DFT results

Ba₃FeN₃ (barium iron nitride) [P6₃/m] | r²SCAN+rVV10 | maximum local magnetic moment: 1.55 μB | saturation magnetisation μ_0M_s: 0.00 T | energy of the lowest non-ferromagnetic order relative to the ferromagnetic state: -55 meV per magnetic atom
Fe6SnGe [P4/mmm] | r2SCAN | maximum local magnetic moment: 2.78 μB | saturation magnetisation μ_0M_s: 1.75 T | modulus of the electron spin polarization P(EF): 0.0 % | energy of the lowest non-ferromagnetic order relative to the ferromagnetic state: 75 meV per magnetic atom
V₃Fe₅H (vanadium iron hydride) [P4/mmm] | r2SCAN | maximum local magnetic moment: 2.83 μB | saturation magnetisation μ_0M_s: 1.26 T | modulus of the electron spin polarization P(EF): 15 % | energy of the lowest non-ferromagnetic order relative to the ferromagnetic state: 76 meV per magnetic atom
LaCo₂NiB₂ (lanthanum cobalt nickel boride) [Cmmm] | r2SCAN | maximum local magnetic moment: 0.85 μB | saturation magnetisation μ_0M_s: 0.00 T | modulus of the electron spin polarization P(EF): 0.0 % | energy of the lowest non-ferromagnetic order relative to the ferromagnetic state: -30.4 meV per magnetic atom
Sc-Fe-Rh compound ScFeRh₂ [Fm-3m] | r2SCAN | maximum local magnetic moment: 3.53 μB | saturation magnetisation μ_0M_s: 0.90 T | modulus of the electron spin polarization P(EF): 57 % | energy of the lowest non-ferromagnetic order relative to the ferromagnetic state: 41.2 meV per magnetic atom
NdPt3B2 [P6/mmm] | r2SCAN (remark: 4f moments left out; the magnetic order is undecided) | maximum local magnetic moment: 0.15 μB | saturation magnetisation μ_0M_s: 0.04 T | modulus of the electron spin polarization P(EF): 0.0 % | energy of the lowest non-ferromagnetic order relative to the ferromagnetic state: 9 meV per magnetic atom
CaTcH8 [I4mm] | r2SCAN | maximum local magnetic moment: 0.28 μB | saturation magnetisation μ_0M_s: 0.00 T | energy of the lowest non-ferromagnetic order relative to the ferromagnetic state: -16 meV per magnetic atom
Li₅Mn₂O₂F₅ [I4/mmm] | r²SCAN+U | maximum local magnetic moment: 4.14 μB | saturation magnetisation μ_0M_s: 0.00 T | energy of the lowest non-ferromagnetic order relative to the ferromagnetic state: -74 meV per magnetic atom
Cr₂Ti₂CN₃ [I4/mmm] | r2SCAN | maximum local magnetic moment: 2.19 μB | saturation magnetisation μ_0M_s: 0.00 T | modulus of the electron spin polarization P(EF): 0.0 % | energy of the lowest non-ferromagnetic order relative to the ferromagnetic state: -28.1 meV per magnetic atom
CoNi3N [Pm-3m] | r2SCAN | maximum local magnetic moment: 2.07 μB | saturation magnetisation μ_0M_s: 0.72 T | modulus of the electron spin polarization P(EF): 69 % | energy of the lowest non-ferromagnetic order relative to the ferromagnetic state: 104 meV per magnetic atom
Nd3Gd(BO3)4 [P1] | r2SCAN (remark: 4f moments left out; the magnetic order is undecided) | maximum local magnetic moment: 6.87 μB | saturation magnetisation μ_0M_s: 0.34 T | energy of the lowest non-ferromagnetic order relative to the ferromagnetic state: 0.0 meV per magnetic atom
BaNiAs (barium nickel arsenide) [P6₃/mmc] | r2SCAN (remark: the magnetic order is undecided) | maximum local magnetic moment: 0.18 μB | saturation magnetisation μ_0M_s: 0.04 T | modulus of the electron spin polarization P(EF): 43 % | energy of the lowest non-ferromagnetic order relative to the ferromagnetic state: 0.0 meV per magnetic atom